Simulation summary

At the GFN1-xTB (tight binding) level, tin lead silicide (SnPbSi₆) (P4̄2m, no. 111) (on the lattice of SnGeSi6) shows a lowest optical phonon at the zone centre (negative if imaginary) of -39.39 cm⁻¹. At the r²SCAN level, scandium copper gallium oxide (ScCu₂GaO₄) (P3̄m1, no. 164) shows a lowest optical phonon at the zone centre (negative if imaginary) of 52.60 cm⁻¹. At the MACE-MPA-0+D3(BJ) (machine-learned potential) level, ordered BiSbSe₀.₅Te₂.₅ (R3m, no. 160) shows a lowest optical phonon at the zone centre (negative if imaginary) of 22.49 cm⁻¹. According to GGA-PBEsol, intermetallic CoCuAl (I4mm, no. 107) has a lowest optical phonon at the zone centre (negative if imaginary) of 209.6 cm⁻¹. At the GGA-PBEsol level, TaSiC2 (P63mc) shows a lowest optical phonon at the zone centre (negative if imaginary) of 64.15 cm⁻¹. In the lab, MgGeO3 (phase not stated) at ambient pressure shows a refractive index of 1.759 (at 589 nm, greatest principal value). According to GGA-PBE, magnesium metagermanate (MgGeO₃) (R32, no. 155) (at 8 GPa) has a lowest optical phonon at the zone centre (negative if imaginary) of 217.8 cm⁻¹, a mean electronic relative permittivity of 3.753, a long-wavelength refractive index (mean over directions) of 1.937 and a birefringence (extraordinary less ordinary index) of 0.037. At the PET-OMat-S (machine-learned potential) level, ordered InAs₀.₇₅P₀.₂₅ (P4̄3m, no. 215) (+0.8% biaxial strain in the (001) plane) shows a lowest optical phonon at the zone centre (negative if imaginary) of 54.30 cm⁻¹. According to PET-OMat-S (machine-learned potential), magnesium zinc gallium nitride (Mg₆Zn₂GaN) (P4/mmm, no. 123) has a lowest optical phonon at the zone centre (negative if imaginary) of -124.5 cm⁻¹. According to PET-OMat-S (machine-learned potential), NaNbO₂S (P4/mmm, no. 123) has a lowest optical phonon at the zone centre (negative if imaginary) of -211.6 cm⁻¹. At the SevenNet-0 (machine-learned potential) level, Ca2ZnO2Cl2 (I4/mmm) shows a lowest optical phonon at the zone centre (negative if imaginary) of 96.50 cm⁻¹. According to GGA-PBE, copper(I) bromide (CuBr) (Pa3̄, no. 205) (at 4 GPa) has a lowest optical phonon at the zone centre (negative if imaginary) of 50.01 cm⁻¹. According to PET-OMat-S (machine-learned potential), TiSiC2 (P3m1) has a lowest optical phonon at the zone centre (negative if imaginary) of -52.65 cm⁻¹.